Computed values

We ran HSE on Pb6STe5 (C2/m) and found that its calculated band-gap energy is 1.02 eV. When HgZn$_{3}$MnZr (R3m, No. 160) is calculated with HSE, the magnetic moment is 0.28 μ_B/atom. When Ga$_{8}$CuFeRh$_{6}$ (I4/mmm, No. 139) is calculated with MACE-MPA-0 (machine-learned potential), the K$_{0}$ is 160 GPa. When SnFeMg (P4/nmm, No. 129) (UUDD spin arrangement) is calculated with GGA-PBEsol, the magnetic moment is 0.00 μ_B/atom. We ran SevenNet-l3i5 (machine-learned potential) on CaBAsO$_{5}$ (P3$_{1}$21, No. 152) and found that its heat of formation is -2.16 eV atom⁻¹. When Cs$_{4}$HClBr$_{2}$ (P2/m, No. 10) is calculated with GGA-PBEsol (remark: doubtful), the direction-averaged hole mass m$_{h}$ (harmonic mean) is 2.834 m_e. When RhFeZr$_{2}$ (Cmmm, No. 65) is calculated with BEEF-vdW, the heat of formation is -0.50 eV atom⁻¹. We ran PBEsol+DMFT on Ir$_{2}$MnTa (Pmmm, No. 47) (remark: not the ground state) and found that its maximum long-time d-shell magnetic moment in the paramagnetic phase is 2.068 μB and its highest instantaneous on-site magnetic moment of the d electrons is 2.713 μB. When C$_{20}$H$_{14}$F$_{4}$O$_{4}$ (P$\bar{1}$, No. 2) (at p = 0.5 GPa) is calculated with CHGNet 0.3.0+D3(BJ) (machine-learned potential), the lowest optical-branch frequency at the BZ center (negative for an imaginary mode) is -71.28 1/cm. When Hg$_{2}$Cd$_{5}$Te$_{7}$ (R3m, No. 160) is calculated with Stillinger-Weber (force field), the isotropic shear modulus μ (Hill approximation) is 18.24 GPa, the Hill-averaged Young's modulus is 47.88 GPa, the elastic stiffness c11 is 69.08 GPa, the elastic stiffness c12 is 30.51 GPa, the elastic stiffness c13 is 28.06 GPa and the elastic stiffness c33 is 71.41 GPa. We ran TPSS on Pd$_{2}$Co$_{5}$Pt$_{3}$ (P3m1, No. 156) and found that its electronic density of states near the Fermi level (within about 0.2 eV) is 1.041 states/eV per atom, its spin polarization ratio near the Fermi energy is -66.03 % and its largest atomic spin magnetic moment is 2.059 μB. We ran LDA on AlCoPtMn (F$\bar{4}$3m, No. 216) and found that its heat of formation is -0.43 eV atom⁻¹.